Computed values

When Sn substituting for Bi in a sheet of NiBi2F8 (1 in 6) is calculated with GGA-PBEsol (remark: not the ground state), the theoretical E$_{gap}$ (HOMO-LUMO) is 0.311 eV. When neutral antisite Ge on the Bi sublattice (Ge$_\text{Bi}$) (5-fold site) in Ba$_{2}$GeBi$_{5}$ in I4mm (32-atom host supercell, chemical potentials taken from the elemental phases) is calculated with HSE (remark: doubtful: it includes the strain energy of another functional's geometry), the E$_{f}$ is 0.5 eV. When the (11-20) surface of AuCoS2 in P63/mmc (6.6 Å film) is calculated with HSE, the theoretical lowest direct bandgap is 1.244 eV. When a sheet of PbO in P63mc (4 layers) is calculated with HISS, the theoretical electronic band gap is 2.8 eV. In the lab, bulk PbO (tetragonal, P4/nmm) shows a band gap of 1.9 eV (indirect). When CrNi14Cu in P4/mmm is calculated with GGA-PBEsol, the D(E) averaged from about 0.4 eV below to about 0.4 eV above E$_{F}$ is 1.534 states/eV per atom, the degree of spin polarisation around E$_{F}$ is -32.06 % and the highest spin moment of any atom is 0.841 μB. We ran GGA-PBEsol on the (010) facet of ordered In$_{0.25}$Ga$_{0.75}$P$_{0.5}$As$_{0.5}$ in Cm (thickness t = 8.0 Å) and found that its ionization potential is 5.1 eV. When a Sn atom occupying a Si lattice site (Sn$_\text{Si}$) in LiSr$_{2}$SiO$_{4}$F in P2$_{1}$/m (1 out of 4) is calculated with PET-OMat-S (machine-learned potential), the substitutional energy is 5.9 eV. When a neutral native Li interstitial (Li$_\text{i}$) in lithium nickel copper oxide Li$_{2}$NiCuO$_{4}$ in P2/m (32-atom supercell) is calculated with r²SCAN, the D(E) averaged from about 0.4 eV below to about 0.4 eV above E$_{F}$ is 0.230 states/eV per atom.